Calculated properties

Compound  System  Functional  Hirshfeld charge on the Zr atom [e]  Least positive Hirshfeld charge on one methoxo ligand [e]  Most positive Hirshfeld charge on one methoxo ligand [e]  Hirshfeld charge on the acetonitrile ligand [e]
gaseous Zr(OMe)4(NCMe)  name: (acetonitrile)tetramethoxozirconium  ωB97X-D3(BJ)  0.79  -0.26  -0.23  0.22